Relaxed structures from a DFT study of the reaction Si-H* + SiH2(NEt2)2 → Si-NEt2* + SiH3(NEt2) (ligand's swap with surface hydrogen) on Si(100)-(2×1), with one H on each dimer atom

They can include metastable forms, forms that only their symmetry keeps from distorting, and reference structures, such as a clean host or a free molecule. Many lattices were held, and may come from another functional. Learned potentials proposed many of the starting structures, and made any amorphous part.

A slab (8 C, 46 H, 2 N and 57 Si atoms), relaxed in r2SCAN+rVV10 with the first 32 atoms held:
113
Lattice="10.8715 0 0 0 10.8715 0 0 0 30" pbc="T T F"
H 0.806 0.806 6.006
H 6.239 0.804 6
H 1.912 1.912 6.006
H 7.35 1.914 6
H 3.524 3.524 6.006
H 8.957 3.522 6
H 4.63 4.63 6.006
H 10.068 4.632 6
H 0.804 6.239 6
H 6.242 6.242 6.006
H 7.348 7.348 6.006
H 1.914 7.35 6
H 3.522 8.957 6
H 8.959 8.959 6.006
H 4.632 10.068 6
H 10.066 10.066 6.006
Si 0 0 6.928
Si 5.436 0 6.928
Si 2.718 2.718 6.928
Si 8.154 2.718 6.928
Si 0 5.436 6.928
Si 5.436 5.436 6.928
Si 2.718 8.154 6.928
Si 8.154 8.154 6.928
Si 4.077 1.359 8.287
Si 9.513 1.359 8.287
Si 1.359 4.077 8.287
Si 6.795 4.077 8.287
Si 4.077 6.795 8.287
Si 9.513 6.795 8.287
Si 1.359 9.513 8.287
Si 6.795 9.513 8.287
Si 8.131 0.023 9.643
Si 5.459 2.692 9.641
Si 10.849 2.742 9.643
Si 8.177 5.415 9.642
Si 2.694 5.46 9.642
Si 0.021 8.131 9.643
Si 5.413 8.178 9.643
Si 2.743 10.849 9.641
Si 1.363 1.36 10.913
Si 4.075 4.073 10.911
Si 6.797 6.797 10.917
Si 9.51 9.512 10.919
Si 6.795 1.358 11.084
Si 9.512 4.079 11.082
Si 1.357 6.796 11.082
Si 4.077 9.514 11.084
Si 2.718 2.72 12.231
Si 5.438 5.429 12.22
Si 8.147 8.159 12.24
Si 0.006 10.87 12.224
Si 5.435 -0.001 12.487
Si 8.154 2.719 12.48
Si 10.87 5.438 12.485
Si 2.715 8.156 12.481
Si 9.594 1.282 13.708
Si 4.001 1.438 13.723
Si 1.433 4.001 13.724
Si 6.716 4.151 13.719
Si 4.15 6.709 13.703
Si 9.435 6.876 13.726
Si 6.867 9.441 13.74
Si 1.283 9.591 13.727
Si 2.212 0.513 14.939
Si 0.504 2.209 14.938
Si 4.929 3.226 14.942
Si 3.226 4.929 14.936
Si 7.644 5.94 14.936
Si 5.931 7.63 14.927
Si 10.359 8.671 14.943
Si 8.663 10.383 14.941
H 2.599 0.15 16.333
H 0.123 2.582 16.334
H 5.306 2.854 16.337
H 2.855 5.321 16.33
H 8.016 5.564 16.334
H 5.513 7.955 16.321
H 10.74 8.288 16.335
H 8.302 10.806 16.323
H 5.603 10.595 16.913
H 7.391 8.738 17.291
H 3.778 9.196 17.518
H 8.9 8.903 18.159
H 1.521 8.71 18.28
C 7.81 8.902 18.292
H 9.182 1.425 18.377
Si 5.846 10.868 18.356
H 1.795 10.451 18.49
H 10.06 10.765 18.455
C 3.589 9.238 18.596
H 5.982 1.435 18.694
H 7.781 6.794 18.801
C 2.099 9.457 18.832
N 7.383 10.212 18.764
C 9.498 0.621 19.048
H 3.87 8.247 18.993
N 4.428 10.297 19.143
C 7.404 7.743 19.196
H 6.315 7.675 19.268
C 8.286 10.852 19.714
H 10.181 1.04 19.794
H 1.832 9.365 19.888
H 7.802 7.869 20.207
H 7.731 0.75 20.263
H 8.615 10.12 20.466
C 4.272 10.572 20.569
H 3.237 0.002 20.777
H 4.891 0.575 20.807
H 4.043 8.533 21.301
H 5.707 9.133 21.326
C 4.662 9.416 21.484
H 4.535 9.697 22.533

A slab (8 C, 46 H, 2 N and 57 Si atoms), relaxed in r2SCAN+rVV10 with the first 32 atoms held:
113
Lattice="10.8715 0 0 0 10.8715 0 0 0 30" pbc="T T F"
H 0.806 0.806 6.006
H 6.239 0.804 6
H 1.912 1.912 6.006
H 7.35 1.914 6
H 3.524 3.524 6.006
H 8.957 3.522 6
H 4.63 4.63 6.006
H 10.068 4.632 6
H 0.804 6.239 6
H 6.242 6.242 6.006
H 7.348 7.348 6.006
H 1.914 7.35 6
H 3.522 8.957 6
H 8.959 8.959 6.006
H 4.632 10.068 6
H 10.066 10.066 6.006
Si 0 0 6.928
Si 5.436 0 6.928
Si 2.718 2.718 6.928
Si 8.154 2.718 6.928
Si 0 5.436 6.928
Si 5.436 5.436 6.928
Si 2.718 8.154 6.928
Si 8.154 8.154 6.928
Si 4.077 1.359 8.287
Si 9.513 1.359 8.287
Si 1.359 4.077 8.287
Si 6.795 4.077 8.287
Si 4.077 6.795 8.287
Si 9.513 6.795 8.287
Si 1.359 9.513 8.287
Si 6.795 9.513 8.287
Si 8.133 0.023 9.644
Si 5.468 2.687 9.64
Si 10.844 2.743 9.642
Si 8.174 5.417 9.645
Si 2.695 5.461 9.64
Si 0.019 8.134 9.642
Si 5.412 8.177 9.645
Si 2.741 10.85 9.641
Si 1.354 1.357 10.911
Si 4.085 4.075 10.899
Si 6.798 6.805 10.925
Si 9.51 9.514 10.923
Si 6.804 1.357 11.09
Si 9.504 4.075 11.084
Si 1.354 6.797 11.076
Si 4.077 9.517 11.083
Si 2.722 2.72 12.206
Si 5.446 5.421 12.222
Si 0.012 10.861 12.236
Si 8.156 8.162 12.251
Si 8.165 2.709 12.503
Si 10.857 5.443 12.472
Si 2.708 8.162 12.474
Si 5.447 10.864 12.487
Si 9.62 1.271 13.732
Si 4.007 1.44 13.694
Si 1.438 4.011 13.683
Si 6.718 4.144 13.738
Si 4.143 6.713 13.68
Si 9.444 6.885 13.732
Si 1.263 9.57 13.738
Si 6.877 9.439 13.754
Si 2.235 0.502 14.907
Si 0.549 2.222 14.912
Si 4.889 3.244 14.919
Si 3.204 4.948 14.907
Si 7.645 5.946 14.936
Si 5.917 7.624 14.909
Si 10.316 8.692 14.959
Si 8.494 10.555 15.082
H 7.414 0.89 15.314
H 2.644 0.141 16.299
H 0.205 2.632 16.31
H 5.177 2.881 16.34
H 2.823 5.327 16.302
H 8.007 5.591 16.345
H 5.475 7.957 16.299
H 10.85 8.144 16.251
H 5.73 10.838 16.263
H 0.284 10.551 16.839
Si 6.738 0.751 17.027
H 7.271 2.134 17.03
N 8.293 10.547 17.039
H 9.426 1.428 17.206
H 7.193 8.781 17.198
H 8.933 8.549 17.253
C 8.118 9.18 17.623
C 9.352 0.476 17.738
C 10.722 10.713 17.827
H 4.777 10.027 18.051
H 10.718 9.754 18.349
H 0.515 0.522 18.365
H 3.253 1.157 18.426
N 5.951 0.778 18.573
H 8.972 0.706 18.742
C 4.897 10.7 18.908
H 6.898 2.54 19.108
C 8.06 9.1 19.14
C 3.55 0.47 19.224
H 2.785 10.565 19.311
H 7.84 8.066 19.415
H 7.279 9.738 19.549
C 6.19 1.832 19.551
H 9.007 9.37 19.612
H 5.263 2.399 19.722
H 5.19 10.058 19.755
H 3.567 1.024 20.167
H 7.7 0.859 20.781
C 6.73 1.35 20.893
H 6.049 0.639 21.371
H 6.855 2.195 21.576

A slab (8 C, 46 H, 2 N and 57 Si atoms), relaxed in r2SCAN+rVV10 with the first 32 atoms held:
113
Lattice="10.8715 0 0 0 10.8715 0 0 0 30" pbc="T T F"
H 0.806 0.806 6.006
H 6.239 0.804 6
H 1.912 1.912 6.006
H 7.35 1.914 6
H 3.524 3.524 6.006
H 8.957 3.522 6
H 4.63 4.63 6.006
H 10.068 4.632 6
H 0.804 6.239 6
H 6.242 6.242 6.006
H 7.348 7.348 6.006
H 1.914 7.35 6
H 3.522 8.957 6
H 8.959 8.959 6.006
H 4.632 10.068 6
H 10.066 10.066 6.006
Si 0 0 6.928
Si 5.436 0 6.928
Si 2.718 2.718 6.928
Si 8.154 2.718 6.928
Si 0 5.436 6.928
Si 5.436 5.436 6.928
Si 2.718 8.154 6.928
Si 8.154 8.154 6.928
Si 4.077 1.359 8.287
Si 9.513 1.359 8.287
Si 1.359 4.077 8.287
Si 6.795 4.077 8.287
Si 4.077 6.795 8.287
Si 9.513 6.795 8.287
Si 1.359 9.513 8.287
Si 6.795 9.513 8.287
Si 8.132 0.023 9.646
Si 5.469 2.685 9.642
Si 10.845 2.737 9.639
Si 8.175 5.413 9.645
Si 2.696 5.458 9.636
Si 0.016 8.138 9.644
Si 5.415 8.182 9.639
Si 2.74 10.852 9.646
Si 1.344 1.354 10.919
Si 4.082 4.071 10.896
Si 6.797 6.807 10.915
Si 9.507 9.517 10.931
Si 6.804 1.351 11.097
Si 9.498 4.054 11.08
Si 1.357 6.798 11.067
Si 4.101 9.533 11.081
Si 2.724 2.713 12.205
Si 5.443 5.429 12.205
Si 10.856 0.006 12.26
Si 8.143 8.167 12.253
Si 10.86 5.422 12.444
Si 2.731 8.168 12.442
Si 5.461 0.004 12.521
Si 8.152 2.7 12.519
Si 4.015 1.463 13.714
Si 1.436 4.01 13.667
Si 6.705 4.152 13.72
Si 4.146 6.725 13.66
Si 9.432 6.839 13.691
Si 1.313 9.587 13.699
Si 9.59 1.278 13.805
Si 6.888 9.44 13.8
Si 2.247 0.507 14.917
Si 0.564 2.231 14.926
Si 4.88 3.287 14.916
Si 3.189 4.976 14.884
Si 7.642 5.931 14.931
Si 5.917 7.609 14.918
Si 10.437 8.576 14.895
Si 8.739 10.297 15.025
H 6.412 1.145 15.24
H 10.869 8.117 16.249
H 2.633 0.117 16.304
H 0.271 2.674 16.321
H 5.175 3.024 16.346
H 2.792 5.369 16.27
H 8.02 5.571 16.331
H 5.473 7.91 16.311
Si 6.656 0.907 16.745
H 5.911 10.45 16.71
H 7.624 2.076 16.807
N 8.36 10.607 16.809
H 7.276 8.826 16.94
H 9.587 1.421 16.968
H 0.349 10.367 16.972
H 8.967 8.664 17.411
C 8.083 9.305 17.496
C 9.392 0.524 17.553
H 3.109 2.039 17.845
C 10.691 10.686 17.871
H 4.448 10.758 18.071
N 5.78 1.464 18.155
H 6.936 3.171 18.298
H 0.47 0.52 18.394
H 8.916 0.873 18.476
H 10.558 9.812 18.512
C 4.636 0.755 18.71
C 3.365 1.592 18.811
H 5.282 3.398 18.837
C 6.126 2.691 18.856
C 7.669 9.441 18.95
H 2.533 0.957 19.126
H 6.812 10.106 19.058
H 7.387 8.453 19.322
H 3.458 2.399 19.544
H 8.478 9.814 19.583
H 4.87 0.355 19.711
H 7.422 1.784 20.34
C 6.569 2.47 20.298
H 6.87 3.417 20.754
H 5.771 2.048 20.915

A slab (8 C, 46 H, 2 N and 57 Si atoms), relaxed in r2SCAN+rVV10 with the first 32 atoms held:
113
Lattice="10.8715 0 0 0 10.8715 0 0 0 30" pbc="T T F"
H 0.806 0.806 6.006
H 6.239 0.804 6
H 1.912 1.912 6.006
H 7.35 1.914 6
H 3.524 3.524 6.006
H 8.957 3.522 6
H 4.63 4.63 6.006
H 10.068 4.632 6
H 0.804 6.239 6
H 6.242 6.242 6.006
H 7.348 7.348 6.006
H 1.914 7.35 6
H 3.522 8.957 6
H 8.959 8.959 6.006
H 4.632 10.068 6
H 10.066 10.066 6.006
Si 0 0 6.928
Si 5.436 0 6.928
Si 2.718 2.718 6.928
Si 8.154 2.718 6.928
Si 0 5.436 6.928
Si 5.436 5.436 6.928
Si 2.718 8.154 6.928
Si 8.154 8.154 6.928
Si 4.077 1.359 8.287
Si 9.513 1.359 8.287
Si 1.359 4.077 8.287
Si 6.795 4.077 8.287
Si 4.077 6.795 8.287
Si 9.513 6.795 8.287
Si 1.359 9.513 8.287
Si 6.795 9.513 8.287
Si 8.134 0.022 9.646
Si 5.47 2.685 9.642
Si 10.844 2.738 9.639
Si 8.175 5.413 9.646
Si 2.697 5.458 9.636
Si 0.017 8.137 9.643
Si 5.415 8.181 9.638
Si 2.739 10.852 9.646
Si 1.342 1.354 10.919
Si 4.083 4.071 10.897
Si 6.796 6.806 10.916
Si 9.508 9.515 10.932
Si 6.806 1.351 11.097
Si 9.498 4.053 11.082
Si 1.357 6.797 11.067
Si 4.101 9.532 11.079
Si 2.723 2.712 12.202
Si 5.444 5.426 12.208
Si 10.857 0.004 12.263
Si 8.143 8.165 12.253
Si 10.861 5.421 12.447
Si 2.731 8.166 12.44
Si 5.462 0.002 12.516
Si 8.153 2.697 12.522
Si 4.017 1.462 13.708
Si 1.437 4.007 13.669
Si 6.706 4.15 13.725
Si 4.147 6.724 13.661
Si 9.431 6.837 13.692
Si 1.317 9.586 13.7
Si 9.591 1.274 13.811
Si 6.89 9.441 13.8
Si 2.254 0.506 14.918
Si 0.567 2.228 14.929
Si 4.878 3.282 14.916
Si 3.191 4.974 14.885
Si 7.641 5.932 14.936
Si 5.916 7.612 14.921
Si 10.44 8.573 14.892
Si 8.743 10.29 15.029
H 6.319 1.058 15.279
H 10.867 8.115 16.248
H 2.649 0.116 16.303
H 0.272 2.67 16.325
H 5.171 3.006 16.344
H 2.795 5.366 16.271
H 8.019 5.57 16.336
H 5.467 7.919 16.31
H 7.644 2.05 16.716
Si 6.659 0.892 16.773
N 8.369 10.589 16.816
H 0.359 10.383 16.94
H 5.914 10.441 16.858
H 9.576 1.417 16.985
H 7.275 8.816 16.96
H 8.974 8.636 17.397
C 8.097 9.285 17.501
C 9.399 0.511 17.561
H 3.187 2.062 17.796
C 10.71 10.683 17.852
N 5.866 1.535 18.195
H 7.109 3.183 18.246
H 4.523 10.837 18.264
H 0.493 0.513 18.377
H 8.929 0.84 18.494
H 10.596 9.795 18.479
H 5.462 3.544 18.723
C 4.713 0.894 18.811
C 3.447 1.747 18.811
C 6.261 2.792 18.815
C 7.715 9.418 18.965
H 6.884 10.113 19.097
H 2.611 1.17 19.217
H 7.402 8.437 19.33
H 3.555 2.645 19.426
H 8.548 9.751 19.588
H 4.941 0.602 19.849
C 6.655 2.654 20.282
H 7.431 1.891 20.404
H 7.046 3.602 20.66
H 5.808 2.373 20.914

A slab (8 C, 46 H, 2 N and 57 Si atoms), relaxed in r2SCAN+rVV10 with the first 32 atoms held:
113
Lattice="10.8715 0 0 0 10.8715 0 0 0 30" pbc="T T F"
H 0.806 0.806 6.006
H 6.239 0.804 6
H 1.912 1.912 6.006
H 7.35 1.914 6
H 3.524 3.524 6.006
H 8.957 3.522 6
H 4.63 4.63 6.006
H 10.068 4.632 6
H 0.804 6.239 6
H 6.242 6.242 6.006
H 7.348 7.348 6.006
H 1.914 7.35 6
H 3.522 8.957 6
H 8.959 8.959 6.006
H 4.632 10.068 6
H 10.066 10.066 6.006
Si 0 0 6.928
Si 5.436 0 6.928
Si 2.718 2.718 6.928
Si 8.154 2.718 6.928
Si 0 5.436 6.928
Si 5.436 5.436 6.928
Si 2.718 8.154 6.928
Si 8.154 8.154 6.928
Si 4.077 1.359 8.287
Si 9.513 1.359 8.287
Si 1.359 4.077 8.287
Si 6.795 4.077 8.287
Si 4.077 6.795 8.287
Si 9.513 6.795 8.287
Si 1.359 9.513 8.287
Si 6.795 9.513 8.287
Si 8.132 0.022 9.644
Si 5.463 2.69 9.639
Si 10.848 2.743 9.644
Si 8.177 5.418 9.642
Si 2.693 5.459 9.642
Si 0.021 8.131 9.642
Si 5.413 8.179 9.644
Si 2.739 10.85 9.642
Si 1.355 1.357 10.917
Si 4.078 4.071 10.906
Si 6.802 6.803 10.92
Si 9.51 9.509 10.921
Si 6.797 1.357 11.084
Si 9.513 4.084 11.08
Si 1.357 6.797 11.081
Si 4.074 9.515 11.081
Si 2.722 2.713 12.225
Si 5.44 5.43 12.211
Si 0.001 10.863 12.235
Si 8.157 8.159 12.251
Si 8.159 2.722 12.477
Si 10.869 5.442 12.486
Si 2.712 8.157 12.479
Si 5.438 10.865 12.483
Si 9.598 1.294 13.717
Si 4.004 1.431 13.718
Si 1.445 4.005 13.709
Si 6.718 4.152 13.71
Si 4.154 6.712 13.69
Si 9.445 6.878 13.747
Si 6.879 9.454 13.742
Si 1.275 9.583 13.734
Si 2.217 0.502 14.939
Si 0.53 2.216 14.926
Si 4.929 3.227 14.927
Si 3.234 4.934 14.918
Si 7.637 5.942 14.931
Si 5.931 7.637 14.913
Si 10.341 8.69 14.96
Si 8.642 10.438 14.996
H 8.67 2.093 16.236
H 2.588 0.131 16.338
H 0.17 2.606 16.321
H 5.311 2.852 16.319
H 2.848 5.33 16.302
H 7.976 5.562 16.335
H 5.514 7.954 16.311
H 10.736 8.324 16.356
N 8.213 0.093 16.581
H 0.11 5.155 16.928
H 5.548 10.461 16.874
C 8.237 1.48 17.034
H 7.637 9.018 17.033
H 7.213 1.855 17.175
C 7.578 10.014 17.491
H 2.848 2.874 17.711
C 6.122 10.343 17.798
C 10.643 5.422 17.935
H 10.615 6.513 18.002
H 1.936 7.05 17.952
H 9.619 5.063 18.059
H 10.057 1.319 18.201
C 9.032 1.685 18.316
H 6.029 0.396 18.374
H 5.666 9.54 18.384
H 8.15 9.945 18.427
H 4.552 4.446 18.463
H 9.07 2.749 18.566
H 3.511 6.626 18.59
Si 3.22 3.864 18.763
N 2.087 5.142 18.831
C 2.438 6.555 18.797
H 0.583 3.717 18.951
C 0.677 4.811 18.995
H 8.577 1.165 19.163
H 3.314 3.084 20.033
H 0.317 5.101 19.995
H 2.428 8.348 20.006
C 2.115 7.303 20.085
H 1.042 7.296 20.295
H 2.628 6.849 20.938

A slab (8 C, 46 H, 2 N and 57 Si atoms), relaxed in r2SCAN+rVV10 with the first 32 atoms held:
113
Lattice="10.8715 0 0 0 10.8715 0 0 0 30" pbc="T T F"
H 0.806 0.806 6.005
H 6.239 0.804 6
H 1.912 1.912 6.005
H 7.35 1.914 6
H 3.524 3.524 6.005
H 8.957 3.522 6
H 4.63 4.63 6.005
H 10.068 4.632 6
H 0.804 6.239 6
H 6.242 6.242 6.005
H 7.348 7.348 6.005
H 1.914 7.35 6
H 3.522 8.957 6
H 8.959 8.959 6.005
H 4.632 10.068 6
H 10.066 10.066 6.005
Si 0 0 6.928
Si 5.436 0 6.928
Si 2.718 2.718 6.928
Si 8.154 2.718 6.928
Si 0 5.436 6.928
Si 5.436 5.436 6.928
Si 2.718 8.154 6.928
Si 8.154 8.154 6.928
Si 4.077 1.359 8.287
Si 9.513 1.359 8.287
Si 1.359 4.077 8.287
Si 6.795 4.077 8.287
Si 4.077 6.795 8.287
Si 9.513 6.795 8.287
Si 1.359 9.513 8.287
Si 6.795 9.513 8.287
Si 8.129 0.023 9.642
Si 5.46 2.694 9.643
Si 10.85 2.741 9.642
Si 8.178 5.411 9.641
Si 2.695 5.457 9.642
Si 0.023 8.131 9.643
Si 5.412 8.179 9.64
Si 2.739 10.849 9.642
Si 1.359 1.36 10.918
Si 4.076 4.074 10.916
Si 6.796 6.796 10.908
Si 9.51 9.513 10.916
Si 6.797 1.36 11.084
Si 9.514 4.075 11.083
Si 1.358 6.793 11.081
Si 4.075 9.514 11.081
Si 10.864 0.005 12.231
Si 2.723 2.711 12.236
Si 5.435 5.442 12.22
Si 8.154 8.149 12.227
Si 5.436 0 12.481
Si 8.158 2.718 12.485
Si 0.001 5.434 12.485
Si 2.716 8.153 12.479
Si 9.588 1.284 13.738
Si 4.008 1.431 13.734
Si 1.441 3.998 13.723
Si 6.717 4.16 13.706
Si 4.154 6.72 13.716
Si 9.436 6.87 13.724
Si 6.869 9.432 13.712
Si 1.274 9.586 13.712
Si 2.212 0.49 14.936
Si 0.523 2.204 14.945
Si 4.94 3.233 14.931
Si 3.232 4.929 14.936
Si 7.636 5.947 14.932
Si 5.937 7.651 14.938
Si 10.36 8.664 14.94
Si 8.649 10.359 14.937
H 2.562 0.077 16.327
H 0.179 2.586 16.347
H 5.361 2.894 16.318
H 2.853 5.313 16.329
H 8 5.573 16.33
H 5.563 8.026 16.334
H 10.742 8.29 16.335
H 8.236 10.716 16.324
H 8.848 2.008 17.04
H 7.397 2.953 17.326
H 3.701 1.691 17.448
H 5.646 0.38 17.458
H 9.38 4.335 17.719
C 8.257 2.497 17.831
H 3.396 3.33 17.989
H 10.318 0.649 18.156
C 3.694 2.331 18.337
H 6.27 4.801 18.301
H 9.309 10.084 18.362
C 9.101 3.592 18.471
H 4.544 5.112 18.524
Si 6.099 1.028 18.728
N 7.741 1.515 18.78
C 9.775 0.047 18.892
H 1.661 1.798 18.857
N 5.052 2.386 18.861
H 10.028 3.197 18.895
C 5.467 4.837 19.043
C 2.654 1.798 19.318
H 8.55 4.1 19.268
H 2.891 0.772 19.615
C 8.732 0.872 19.638
H 10.512 10.515 19.593
H 6.002 0.015 19.82
C 5.337 3.497 19.761
H 5.694 5.634 19.756
H 9.241 1.631 20.25
H 2.601 2.409 20.223
H 8.195 0.226 20.338
H 6.276 3.278 20.282
H 4.563 3.572 20.54

A slab (8 C, 46 H, 2 N and 57 Si atoms), relaxed in r2SCAN+rVV10 with the first 32 atoms held:
113
Lattice="10.8715 0 0 0 10.8715 0 0 0 30" pbc="T T F"
H 0.806 0.806 6.005
H 6.239 0.804 6
H 1.912 1.912 6.005
H 7.35 1.914 6
H 3.524 3.524 6.005
H 8.957 3.522 6
H 4.63 4.63 6.005
H 10.068 4.632 6
H 0.804 6.239 6
H 6.242 6.242 6.005
H 7.348 7.348 6.005
H 1.914 7.35 6
H 3.522 8.957 6
H 8.959 8.959 6.005
H 4.632 10.068 6
H 10.066 10.066 6.005
Si 0 0 6.928
Si 5.436 0 6.928
Si 2.718 2.718 6.928
Si 8.154 2.718 6.928
Si 0 5.436 6.928
Si 5.436 5.436 6.928
Si 2.718 8.154 6.928
Si 8.154 8.154 6.928
Si 4.077 1.359 8.287
Si 9.513 1.359 8.287
Si 1.359 4.077 8.287
Si 6.795 4.077 8.287
Si 4.077 6.795 8.287
Si 9.513 6.795 8.287
Si 1.359 9.513 8.287
Si 6.795 9.513 8.287
Si 8.129 0.023 9.641
Si 5.46 2.694 9.643
Si 10.85 2.741 9.642
Si 8.178 5.411 9.641
Si 2.695 5.456 9.642
Si 0.023 8.13 9.642
Si 5.412 8.179 9.64
Si 2.74 10.849 9.642
Si 1.36 1.36 10.917
Si 4.077 4.074 10.917
Si 6.796 6.796 10.909
Si 9.509 9.512 10.914
Si 6.797 1.36 11.084
Si 9.512 4.074 11.082
Si 1.358 6.791 11.08
Si 4.077 9.514 11.081
Si 10.865 0.003 12.227
Si 2.723 2.711 12.235
Si 5.436 5.44 12.222
Si 8.153 8.15 12.228
Si 5.437 0 12.482
Si 8.157 2.717 12.488
Si -0.001 5.431 12.483
Si 2.717 8.152 12.476
Si 9.591 1.281 13.734
Si 4.008 1.431 13.733
Si 1.439 3.997 13.721
Si 6.716 4.158 13.712
Si 4.153 6.721 13.716
Si 9.435 6.868 13.722
Si 6.87 9.434 13.716
Si 1.276 9.584 13.706
Si 2.213 0.486 14.93
Si 0.525 2.201 14.942
Si 4.93 3.238 14.932
Si 3.225 4.934 14.934
Si 7.635 5.949 14.933
Si 5.936 7.652 14.938
Si 10.364 8.659 14.936
Si 8.657 10.356 14.937
H 2.562 0.07 16.32
H 0.183 2.577 16.346
H 5.328 2.906 16.327
H 2.85 5.313 16.33
H 7.997 5.579 16.333
H 5.562 8.025 16.335
H 10.747 8.288 16.331
H 8.259 10.716 16.326
H 8.679 2.254 16.737
H 5.566 0.391 17.175
H 7.272 3.122 17.34
H 3.653 1.695 17.435
C 8.172 2.587 17.661
H 9.348 4.396 17.762
H 3.376 3.249 18.196
H 9.705 0.712 18.287
N 7.751 1.436 18.447
C 3.689 2.216 18.399
C 9.089 3.549 18.404
Si 6.12 0.905 18.468
H 6.188 4.721 18.592
H 10.025 3.066 18.697
H 8.539 10.39 18.809
C 8.827 0.569 18.933
H 1.684 1.596 18.933
N 5.071 2.206 18.859
H 4.479 4.938 18.99
H 8.605 3.934 19.306
C 2.696 1.555 19.35
C 5.445 4.615 19.388
H 6.149 10.631 19.425
H 2.956 0.504 19.511
C 5.399 3.177 19.897
H 5.711 5.299 20.199
H 2.674 2.051 20.324
H 6.379 2.911 20.309
C 9.196 0.806 20.392
H 9.518 1.835 20.564
H 10.004 0.134 20.7
H 4.684 3.107 20.731
H 8.331 0.613 21.034

A slab (8 C, 46 H, 2 N and 57 Si atoms), relaxed in r2SCAN+rVV10 with the first 32 atoms held:
113
Lattice="10.8715 0 0 0 10.8715 0 0 0 30" pbc="T T F"
H 0.806 0.806 6.005
H 6.239 0.804 6
H 1.912 1.912 6.005
H 7.35 1.914 6
H 3.524 3.524 6.005
H 8.957 3.522 6
H 4.63 4.63 6.005
H 10.068 4.632 6
H 0.804 6.239 6
H 6.242 6.242 6.005
H 7.348 7.348 6.005
H 1.914 7.35 6
H 3.522 8.957 6
H 8.959 8.959 6.005
H 4.632 10.068 6
H 10.066 10.066 6.005
Si 0 0 6.928
Si 5.436 0 6.928
Si 2.718 2.718 6.928
Si 8.154 2.718 6.928
Si 0 5.436 6.928
Si 5.436 5.436 6.928
Si 2.718 8.154 6.928
Si 8.154 8.154 6.928
Si 4.077 1.359 8.287
Si 9.513 1.359 8.287
Si 1.359 4.077 8.287
Si 6.795 4.077 8.287
Si 4.077 6.795 8.287
Si 9.513 6.795 8.287
Si 1.359 9.513 8.287
Si 6.795 9.513 8.287
Si 8.129 0.024 9.641
Si 5.46 2.695 9.643
Si 10.85 2.741 9.643
Si 8.178 5.412 9.641
Si 2.695 5.457 9.643
Si 0.023 8.131 9.643
Si 5.412 8.179 9.641
Si 2.74 10.849 9.642
Si 1.36 1.361 10.917
Si 4.076 4.074 10.918
Si 6.795 6.796 10.909
Si 9.509 9.513 10.914
Si 6.796 1.36 11.084
Si 9.513 4.076 11.082
Si 1.358 6.793 11.081
Si 4.075 9.514 11.081
Si 10.865 0.005 12.226
Si 2.723 2.712 12.237
Si 5.436 5.442 12.223
Si 8.153 8.15 12.228
Si 5.435 0.001 12.482
Si 8.156 2.719 12.485
Si 0 5.434 12.485
Si 2.716 8.153 12.479
Si 9.59 1.285 13.731
Si 4.007 1.431 13.736
Si 1.44 3.999 13.724
Si 6.717 4.159 13.711
Si 4.154 6.721 13.719
Si 9.435 6.87 13.725
Si 6.869 9.434 13.714
Si 1.274 9.586 13.708
Si 2.209 0.49 14.933
Si 0.52 2.205 14.943
Si 4.935 3.236 14.934
Si 3.229 4.932 14.938
Si 7.638 5.946 14.936
Si 5.939 7.652 14.94
Si 10.36 8.665 14.938
Si 8.653 10.362 14.933
H 2.554 0.07 16.322
H 0.169 2.584 16.345
H 5.34 2.9 16.326
H 2.856 5.309 16.335
H 8.005 5.569 16.333
H 5.566 8.029 16.336
H 10.741 8.295 16.335
H 8.244 10.729 16.317
H 8.658 2.263 16.855
H 5.602 0.349 17.166
H 3.7 1.621 17.448
H 7.21 3.04 17.497
C 8.132 2.528 17.79
H 9.188 4.397 18.012
H 9.654 0.55 18.05
H 3.451 3.21 18.142
C 3.736 2.178 18.391
H 8.165 9.415 18.446
Si 6.124 0.808 18.492
N 7.77 1.309 18.512
C 9.004 3.488 18.592
H 6.082 4.718 18.694
H 9.977 3.052 18.832
C 8.942 0.523 18.894
H 1.712 1.613 18.905
N 5.112 2.15 18.867
H 4.398 4.852 19.217
C 8.679 9.944 19.254
C 2.712 1.58 19.352
H 9.636 9.444 19.429
H 6.016 10.532 19.429
H 8.516 3.772 19.529
C 5.398 4.538 19.529
H 2.951 0.537 19.576
H 9.46 1.005 19.737
C 5.429 3.072 19.951
H 8.077 9.846 20.158
H 2.67 2.13 20.296
H 6.432 2.824 20.314
H 5.697 5.18 20.362
H 4.749 2.925 20.804
